## CH3NCH2 adsorbed on the Al/Ru-terminated RuAl(110) surface
rev-vdW-DF2 results
nearest-neighbour C_ads–Ru_surf distance: 2.18 Å
nearest-neighbour H_ads–Ru_surf distance: 1.79 Å
nearest-neighbour N_ads–Al_surf distance: 1.96 Å
nearest-neighbour N_ads–Ru_surf distance: 2.19 Å
max. C-H bond length (adsorbate): 1.24 Å
max. C-N bond length (adsorbate): 1.47 Å

## CH2 adsorbed on Ru(0001) precovered with 0.6 cymene per nm², 1.59 nm² cell, cymene: p-cymene
rev-vdW-DF2 results
nearest-neighbour C_ads–Ru_surf distance: 2.07 Å
nearest-neighbour H_ads–Ru_surf distance: 1.82 Å
max. C-H bond length (adsorbate): 1.22 Å